Simulation summary

With r²SCAN with HSE06 band edges + a polaron self-interaction correction, we obtain for the Li_Zr defect in HfZrO4 (Cmmm) (remark: such peaks were too low in GaN) an emission peak energy for radiative electron capture in charge state -2 of 2.55 eV.